ZrK2S3 (Cmcm), no spin; r2SCAN; mass density: 2.53 g/cm³; crystal binding energy relative to isolated atoms: 4.43 eV per atom